Calculated properties

crystal & symmetry & functional & formation energy [eV/atom] & observed \\
\hline
Bi$_{2}$GeTe$_{4}$ & R-3m, no. 166 & r²SCAN+rVV10 & -0.20 & formation enthalpy -114 kJ/mol \\
La$_{2}$Ti$_{4}$O$_{11}$ & P31c, no. 159 & DFT-r2SCAN & -3.45 & - \\
Ba$_{2}$LaHg$_{2}$Zn & P4/mmm, no. 123 & DFT-r2SCAN & -0.44 & - \\
Ac$_{2}$O$_{2}$(O$_{2}$) & C2/m, no. 12 & DFT-r2SCAN & -3.09 & - \\